Simulation summary

Crystal; Symmetry; Case; Method; Result
Ga2Al3N3P2; R3m; at 7.5 GPa; rVV10; near-Fermi-level density of states (DOS, window half-width ≈ 0.2 eV) 0.093 states/eV per atom
ZnScZr2; P4mm; -; DFT-HSE06; "near-Fermi-level density of states (DOS, window half-width ≈ 0.2 eV) 0.832 states/eV per atom; Fermi-surface average of vF 2.358 10⁵ m/s"